Simulation summary

crystal; space group; system; functional; remark; mean electron mass [electron masses]; measured
C22H32O4; P-1; -; PBEsol+D3; -; 1.09; -
GaInSSe; Pmn2_1; +2% biaxial strain in the (001) plane; GLLB-SC; -; 0.45; -
MgSnN2 (magnesium tin nitride); R-3m; -; DFT (PBEsol); -; 0.17; -
ordered ZrS0.2Se1.8; P3m1; -; rVV10; doubtful: the gap is so narrow that the bands may be inverted; 0.49; -
RuO4 (ruthenium tetroxide); C2/c; at 1 GPa; DFT-LDA; -; 2.20; -
MoSrSe4; I4_1/amd; -; r2SCAN meta-GGA; -; 0.50; -
NbCs3O4; Imm2; -; HSE06 hybrid DFT; -; 0.54; -
ZnPb2MgS4; I-4; at 3 GPa; DFT (PBEsol); -; 0.41; -
CsGeN; P4/nmm; -; r2SCAN meta-GGA; doubtful: the cells may differ in a second way, such as a distortion that only some of them made, so their differences needn't come from the stated change; 1.55; -
C4H6Cl10Ge4; P-1; -; r²SCAN+D3(BJ); doubtful; 1.79; -
hexagonal zinc telluride; P6_3mc; -; HSE06 hybrid DFT; -; 0.12; ZnTe (F-43m): electron mass = 0.124 m_e
C22H12N2O2S; P-1; at 2 GPa; HSE06+D3(BJ); doubtful; 3.76; -